{"compound": "InGaZnO4 in the amorphous phase", "system": "Zn atom (bonded to 4 O; 3.72 Å from the defect) at interstitial H (charge +1; as a hydroxyl; nearest metals Zn at 2.3 Å, Ga at 2.4 Å, Zn at 2.8 Å, In at 3.0 Å and Ga at 3.1 Å)", "method": "r2SCAN", "remark": "not checked against measurements; a learned potential made the glass; the structure isn't a minimum in HSE06; includes a lasting rearrangement of the glass; without the cell's charged background, about 0.2 eV higher per unit of positive charge; with the core hole its sign may differ", "initial-state Zn 1s binding-energy shift (relative to its element's mean in the defect-free film) [eV]": 0.11, "initial-state Zn 1s binding-energy shift (relative to the same atom without the defect) [eV]": 0.08}